{"formula": "TaZnGa2", "sg": "P4/mmm, #123", "xc": "PBEsol", "B_0 [GPa]": 139}
{"formula": "Li13Zn11N12", "sg": "P1, #1", "xc": "PBEsol", "calculated E_g [eV]": 0.00}
{"formula": "Rb16PbTi15O40", "sg": "Cm", "xc": "r2SCAN+U", "B_0 [GPa]": 63}
{"formula": "CsRb2Bi2Ta3O12", "sg": "R-3m, #166", "xc": "r²SCAN", "enthalpy of formation [eV/atom]": -2.40}